Computed values

At the v2-sregTM level, Mo4AlSiN2 [#187] (constrained to the Ti4AlSiN2 lattice) shows a DOS near E_F (about ±0.2 eV) of 0.977 states/eV per atom.